Computed values

Within ωB97M-V/SMD//B3LYP-D4, the intermediate in the aqueous cleavage of the Si-N bond of Si(CH3)(OH)2-NHSiH3 (a cluster model of SiCN) by water (helped by H3PO4) (3 further explicit waters, etchant at 1 mol/L, associative path; at this point: adduct) is found to have a Si-N Wiberg bond order (bond to the leaving group) of 0.40, an IAO partial charge of the central Si of 1.75 e and an IAO partial charge of the leaving nitrogen atom of -0.93 e.

aniline adsorbed on TiN(111), with a full layer of O in the places of the next N (coverage 1.08 per nm², intact) was studied in rev-vdW-DF2 (remark: not checked against measurements; an idealized termination; a bond of the surface opens), where its electronic adsorption energy ΔE_ads, exothermic negative equals -0.77 eV.

CH2NH2(a) → CH2(a) + NH2(a), NiSi(111), Ni/Si termination was studied in RPBE//rev-vdW-DF2 (remark: not checked against measurements), where its surface reaction energy ΔE, each adsorbate in its own cell equals -0.68 eV.

Within DFT (r2SCAN), a Zn atom (bonded to 4 O; 2.89 Å from the defect) at interstitial H (charge -1; as H on metal; nearest metals Ga at 1.6 Å, Zn at 2.6 Å, Zn at 2.9 Å, Zn at 3.0 Å and Zn at 3.0 Å) in amorphous oxide with a metal composition of In:Ga:Zn = 1:1:4 (remark: not checked against measurements; a learned potential made the glass; usually not the lowest form at this charge; without the cell's charged background, about 0.2 eV higher per unit of positive charge; with the core hole its sign may differ) is found to have an initial-state chemical shift of the Zn 1s binding energy from its mean in the defect-free film of 0.35 eV and an initial-state contribution to the Zn 1s binding energy shift, referenced to the same atom with no defect present of 0.20 eV.

Within HSE06 ΔSCF on r2SCAN+rVV10 geometries, a C atom (in C3H10NSi; bonded to 3 H and Si; one of 3 alike) of reacted SiMe3(NHSiMe3) (split into C3H9Si (on Si) and C3H10NSi (on Si)) on bare Si(100) slab with p(2×2) dimer buckling (coverage 0.85 per nm²) (remark: not checked against measurements; other products may be lower) is found to have a core-level C 1s binding-energy shift (relative to C bonded to 3 H and Si in gaseous SiMe3(NHSiMe3)) of -0.74 eV.

Within r2SCAN + T-matrix and Boltzmann transport, Pt on Si's site in 4H-SiC (space group P63mc) (4H polytype, hexagonal (h) Si site, charge -1, 3 unpaired electrons, no free-carrier scattering, 1e20 defects/cm³) (remark: this method missed its lab check on dopants that give free carriers; leaves out scattering by the defect's spin or reorientation) is found to have a mean phonon-defect scattering rate τ⁻¹ at 2 THz from the mass perturbation VM alone of 4.2 ns⁻¹, a mean phonon-defect scattering rate τ⁻¹ at 3 THz from the mass perturbation VM alone of 54 ns⁻¹, a mean phonon-defect scattering rate τ⁻¹ at 4 THz from the mass perturbation VM alone of 760 ns⁻¹, a mean phonon-defect scattering rate τ⁻¹ at 6 THz from the mass perturbation VM alone of 130 ns⁻¹, a mean phonon-defect scattering rate τ⁻¹ at 8 THz from the mass perturbation VM alone of 62 ns⁻¹ and a mean phonon-defect scattering rate τ⁻¹ at 12 THz from the mass perturbation VM alone of 68 ns⁻¹.

Aluminum-on-palladium-site plus palladium monovacancy pair in trigonal Al3Pd2 (space group P-3m1) was studied in RPBE + transition-state theory with r2SCAN vibrations (remark: the same calculation in r2SCAN missed its lab check on diffusion in compounds; a lower path may exist), where its log10 of the defect diffusivity in the basal plane in cm²/s at 300 °C equals -16.7.

Within HSE06 on r2SCAN+rVV10 geometries, Ce-substituted Pbca HfO2 (antipolar orthorhombic), Ce/(all cations) = 6.25% (clamped to the polar phase's (001) plane at -2% biaxial strain, in its own lowest orientation, one quasi-random Hf30Ce2O64 cell) (remark: not checked against measurements) is found to have a calculated Eg (counting any defect levels) of 4.18 eV.